Q: What does r2SCAN give for Fe3RuIr4 intermetallic (Pmma)?
A: The states at Fermi level with spin-orbit coupling is 0.72 per eV per atom and the cohesive energy with spin-orbit coupling is 5.78 eV/atom.

Task: estimate the r2SCAN result for CaCu2Au10 intermetallic (Fmmm).
Answer: states at Fermi level with spin-orbit coupling 0.28 per eV per atom

Task: estimate the r2SCAN result for PdAu4Zn intermetallic (C2/m).
Answer: states at Fermi level with spin-orbit coupling 0.26 per eV per atom

Q: What does r2SCAN give for Sc3Ir2Au intermetallic (P4/mmm)?
A: The states at Fermi level with spin-orbit coupling is 0.33 per eV per atom.

Q: What does r2SCAN give for Au5In4Sn (I4/m)?
A: The states at Fermi level with spin-orbit coupling is 0.35 per eV per atom.

Q: What does r2SCAN give for Hf2ZrInB (hafnium zirconium indium boride) (P4/mmm)?
A: The states at Fermi level with spin-orbit coupling is 0.50 per eV per atom.

Q: What does r2SCAN give for CaHf4N5 (calcium hafnium nitride) (R-3m)?
A: The states at Fermi level with spin-orbit coupling is 0.26 per eV per atom and the cohesive energy with spin-orbit coupling is 6.87 eV/atom.

Q: What does r2SCAN+rVV10 give for bismuth (Bi) (Pnma)?
A: The states at Fermi level with spin-orbit coupling is 0.29 per eV per atom.

Q: What does r2SCAN give for Hf6CuAs2 (hafnium copper arsenide) (P-62m)?
A: The states at Fermi level with spin-orbit coupling is 0.67 per eV per atom.

Task: estimate the r2SCAN result for RhPtCu6 intermetallic (P4/mmm).
Answer: states at Fermi level with spin-orbit coupling 0.67 per eV per atom and cohesive energy with spin-orbit coupling 4.27 eV/atom

Task: estimate the r2SCAN result for Ba2NiTe2F2 (P-4m2).
Answer: states at Fermi level with spin-orbit coupling 0.43 per eV per atom

Q: What does r2SCAN give for Mn2Pd5Sb (manganese palladium antimonide) (Pbam)?
A: The states at Fermi level with spin-orbit coupling is 0.40 per eV per atom.

Task: estimate the r2SCAN result for Pa2CoC2 (protactinium cobalt carbide) (I4/mmm).
Answer: states at Fermi level with spin-orbit coupling 0.52 per eV per atom

Task: estimate the r2SCAN result for AgPt3O6 (silver platinum oxide) (Cmmm).
Answer: states at Fermi level with spin-orbit coupling 0.25 per eV per atom

Q: What does r2SCAN give for YFeSn3 intermetallic (Amm2)?
A: The states at Fermi level with spin-orbit coupling is 0.42 per eV per atom.

Q: What does r2SCAN give for Pt8As (platinum arsenide) (I4/mmm)?
A: The states at Fermi level with spin-orbit coupling is 1.00 per eV per atom.

Q: What does r2SCAN give for AuGeSi (Pmm2)?
A: The states at Fermi level with spin-orbit coupling is 0.17 per eV per atom.

Q: What does r2SCAN give for Fe2Ir (C2/m)?
A: The states at Fermi level with spin-orbit coupling is 0.66 per eV per atom and the cohesive energy with spin-orbit coupling is 5.30 eV/atom.

Q: What does r2SCAN+U give for cubic quadruple perovskite Mn7PbO12?
A: The states at Fermi level with spin-orbit coupling is 0.13 per eV per atom.

Q: What does r2SCAN give for Ti2Pd9Pt intermetallic (P4/mmm)?
A: The states at Fermi level with spin-orbit coupling is 0.68 per eV per atom.

Task: estimate the r2SCAN+rVV10 result for NaPbCu2Cl6 (P1).
Answer: states at Fermi level with spin-orbit coupling 0.14 per eV per atom

Q: What does r2SCAN+rVV10 give for BiSn4Se7 (Cm)?
A: The states at Fermi level with spin-orbit coupling is 0.38 per eV per atom.

Task: estimate the r2SCAN+rVV10 result for Cs3PtP2 (C2/c).
Answer: states at Fermi level with spin-orbit coupling 0.13 per eV per atom

Task: estimate the r2SCAN+rVV10 result for RbMnNpS4 (rubidium manganese neptunium sulfide) (P21/m).
Answer: states at Fermi level with spin-orbit coupling 0.13 per eV per atom